Simulation summary

[r²SCAN] Heusler LiNi2Ge (Fm-3m): density = 7.38 g/cm³, cohesive energy = 4.01 eV/atom, states at Fermi level = 0.59 per eV per atom
[r2SCAN+rVV10] FeO(OH) (R3m): density = 3.99 g/cm³, energy above competing phases = 67 meV/atom, cohesive energy = 4.66 eV/atom [experimental value: FeO(OH) (goethite, Pnma): density = 4.4 g/cm³]